DFT results

[r²SCAN] Ni2Al3 (P-3m1), freestanding nanowire (growth direction [2-1-10], diameter 1.15 nm), 31 atoms per repeat, as Al19Ni12 (remark: this method missed its lab check on elements' work functions): work function Φ = 4.24 eV
[rev-vdW-DF2//r2SCAN+rVV10] clean CoSi2(111) (Si-Co-Si trilayer at the surface) after uptake of 12.8 Br/nm², 1.10 nm² cell (remark: a rebuilt layer, which a real surface needn't reach): WF = 5.08 eV, modification-induced work function change, ΔΦ = -0.22 eV
[PBEsol on rescaled r2SCAN geometries] Ru2Al3 (I4/mmm), freestanding nanowire (growth direction [100], diameter 1.34 nm), 32 atoms per repeat, as Al19Ru13 (remark: this method missed its lab check on elements' work functions): work function Φ = 4.34 eV
[r2SCAN+rVV10] clean Ag(111) surface after uptake of 6.9 F atoms/nm², 0.86 nm² cell (remark: this method missed its lab check on level shifts): WF = 7.02 eV, modification-induced work function change, ΔΦ = 2.52 eV
[rev-vdW-DF2] adsorbed AlF on the (100) surface of iridium, 1.19 nm² cell: work function at an adsorbate density of 0.8 nm⁻² = 6.22 eV, average QTAIM (Bader) charge per adsorbate at 0.8 nm⁻² = 1.28 e, work function at an adsorbate density of 3.4 nm⁻² = 5.37 eV, average QTAIM (Bader) charge per adsorbate at 3.4 nm⁻² = 1.31 e, work function at an adsorbate density of 6.7 nm⁻² = 5.14 eV, average QTAIM (Bader) charge per adsorbate at 6.7 nm⁻² = 1.30 e
[PBEsol on rescaled r2SCAN geometries] ScAl (Pm-3m), freestanding nanowire (growth direction [110], diameter 1.01 nm), 20 atoms per repeat, as Al10Sc10 (remark: this method missed its lab check on elements' work functions): work function Φ = 3.53 eV
[rev-vdW-DF2] adlayer of RuCp on Ru(10-15), 1.35 nm² cell (remark: a lone adsorbate has a lower form): work function at an adsorbate density of 0.7 nm⁻² = 4.36 eV, average QTAIM (Bader) charge per adsorbate at 0.7 nm⁻² = 0.09 e
[r²SCAN] TaN (Fm-3m), free-standing 0.42 nm diameter [111] nanowire, 10 atoms per repeat, as Ta5N5 (remark: this method missed its lab check on elements' work functions; counted from a Fermi level inside its gap): work function Φ = 3.70 eV
[rev-vdW-DF2//r2SCAN+rVV10] initially bare Pd(111), after adsorbing 22.9 F per nm², 0.79 nm² cell (remark: a rebuilt layer, which a real surface needn't reach; r2SCAN+rVV10 missed its lab check on level shifts; r2SCAN+rVV10's magnetism here may be an artefact): WF = 6.33 eV, modification-induced work function change, ΔΦ = 0.83 eV
[r²SCAN] Al3Ti (titanium trialuminide) (I4/mmm), self-supporting film (orientation (112), thickness 2.28 nm), D022 structure, 10 atomic layers (remark: this method missed its lab check on elements' work functions; magnetic here, unlike the bulk, perhaps spuriously): work function Φ = 4.17 eV
[r2SCAN+rVV10] initially bare Nb(110), after adsorbing 13.0 H per nm², 0.92 nm² cell (remark: this method missed its lab check on level shifts): WF = 4.51 eV, modification-induced work function change, ΔΦ = -0.18 eV
[r²SCAN] RhSi (rhodium monosilicide) (Pnma), freestanding nanowire (growth direction [100], diameter 0.61 nm), 12 atoms per repeat, as Rh6Si6 (remark: this method missed its lab check on elements' work functions; magnetic here, unlike the bulk, perhaps spuriously): work function Φ = 4.65 eV
[RPBE//r2SCAN+rVV10] clean Rh(111) surface after uptake of 4.0 N atoms/nm², 0.75 nm² cell (remark: its electronic state is in doubt; r2SCAN+rVV10 missed its lab check on level shifts; r2SCAN+rVV10's magnetism here may be an artefact): WF = 5.35 eV, modification-induced work function change, ΔΦ = 0.36 eV
[r²SCAN] CoSi (cobalt monosilicide) (P213), self-supporting film (orientation (110), thickness 0.62 nm), 12 atomic layers, both faces Si-terminated and cut 0.58 Å above the next Co/Si layer, with 3.7 F atoms/nm² adsorbed in an ordered layer on the top face (remark: this method missed its lab check on elements' work functions; magnetic here, unlike the bulk, perhaps spuriously): average work function of the top and bottom surfaces = 5.15 eV
[PBEsol on rescaled r2SCAN geometries] Al3Sc (Pm-3m), free-standing 1.3 nm thick (110) film, 9 atomic layers, both faces Al-terminated, with 4.2 F atoms/nm² adsorbed in an ordered layer on the top face (remark: this method missed its lab check on elements' work functions): average work function of the top and bottom surfaces = 4.06 eV
[r²SCAN] OsAl (Pm-3m), freestanding nanowire (growth direction [110], diameter 0.45 nm), 5 atoms per repeat, as Al3Os2 (remark: this method missed its lab check on elements' work functions; partly reconstructed from the ideal cut; magnetic here, unlike the bulk, perhaps spuriously): work function Φ = 4.13 eV